Os3C4O4Br8 (P-1) by r²SCAN+rVV10 => mass density 5.19 g cm⁻³, energy relative to competing phases -21 meV atom⁻¹, cohesive energy Ec 4.78 eV/atom
bismuth metasilicate (P-1) by r2SCAN meta-GGA => mass density 7.52 g cm⁻³, energy relative to competing phases 16 meV atom⁻¹, cohesive energy Ec 4.91 eV/atom
GaPtNa2 (P63/mmc) by r²SCAN+rVV10 => mass density 6.35 g cm⁻³, energy relative to competing phases 33 meV atom⁻¹, cohesive energy Ec 3.22 eV/atom, DOS at the Fermi level 0.34 per eV per atom
TiOF2 (P-6m2) by r²SCAN+U => mass density 2.78 g cm⁻³, energy relative to competing phases 29 meV atom⁻¹; vs experiment: TiOF2 (cubic, Pm-3m): density 3.09 g/cm³ (X-ray diffraction)
Eu3In2P4 (Pnnm) by r²SCAN+rVV10 => mass density 6.03 g cm⁻³, energy relative to competing phases -9 meV atom⁻¹, cohesive energy Ec 4.02 eV/atom, DOS at the Fermi level 0.14 per eV per atom; vs experiment: density 5.836 g/cm³ (orthorhombic, 90 K, calculated from X-ray cell)
tantala (C2) by r2SCAN meta-GGA => mass density 9.34 g cm⁻³, energy relative to competing phases 413 meV atom⁻¹, cohesive energy Ec 6.98 eV/atom; vs experiment: Ta2O5 (rhombic): cohesive energy 7.1745 eV per atom (0 K); Ta2O5 (tetragonal (high)): density 8.5 g/cm³
ordered Cs0.5Li0.5Cl (C2/c) by GGA-PBE => mass density 2.78 g cm⁻³, energy relative to competing phases 0 meV atom⁻¹, cohesive energy Ec 3.24 eV/atom
ordered Ba0.5Sr0.5HfTe3 (Pmn21) by r²SCAN+rVV10 => mass density 6.77 g cm⁻³, energy relative to competing phases 64 meV atom⁻¹, cohesive energy Ec 4.61 eV/atom
dipotassium molybdate (C2/m) by r2SCAN meta-GGA => mass density 3.12 g cm⁻³, energy relative to competing phases -135 meV atom⁻¹, cohesive energy Ec 4.95 eV/atom; vs experiment: density 3.105 g/cm³ (monoclinic, X-ray powder diffraction)
β-pyrochlore Os2KO6 by r2SCAN meta-GGA => mass density 6.67 g cm⁻³, energy relative to competing phases 20 meV atom⁻¹, cohesive energy Ec 5.11 eV/atom, DOS at the Fermi level 0.25 per eV per atom
IrZn (Pm-3m) by r2SCAN meta-GGA => mass density 15.81 g cm⁻³, cohesive energy Ec 4.47 eV/atom, DOS at the Fermi level 0.79 per eV per atom
VNaCl3 (Pnma) by r²SCAN+rVV10 => mass density 2.92 g cm⁻³, cohesive energy Ec 3.89 eV/atom